HSE06 hybrid DFT predicts that CsRbBr2F2 [I4mm, no. 107] (at 1 GPa) has a V/N of 28.4 Å3/atom.

PET-MAD-S 1.6+D3(BJ) (machine-learned potential) predicts that Ga3Al4Sb7 [R3m] has a V/N of 28.8 Å3/atom.